We ran DFT-HSE06 on Cu migration by the interstitial mechanism in 3C-SiC (F-43m) (path: the lowest for long-range travel, charge +1) (remark: not checked against measurements) and found that its Em is 1.70 eV, its ΔVm (> 0 if the migration barrier rises under compression) is 1.9 Å³, its rate of change of the diffusion barrier with equibiaxial tensile strain in the (001) plane is -36 meV/%, its minimum strain derivative of the migration barrier over orientations, uniaxial stress along [110] (tensile strain positive) is -55 meV/% and its largest (most positive) strain coefficient of the migration energy among orientations, under uniaxial tension along [110] is 17 meV/%.

When C-doped Si3Ge (P-4m2, 6.25% of Ge sites substituted, 7.5×10²⁰ cm⁻³) (non-SOC calculation, ordered alloy host at its undoped r2SCAN lattice constants, periodic neutral impurity array) is calculated with LAK on r2SCAN geometries (remark: not checked against measurements), the VBM shift upon doping, with host-core alignment is -0.019 eV, the valence-band-edge spectral weight after doping is 95 %, the C character of the VBM is 1.4 %, the EC(doped) − EC(undoped) with the host cores aligned is 0.007 eV, the CBM spectral weight is 94 % and the projection of the CBM state onto C is 1.5 %.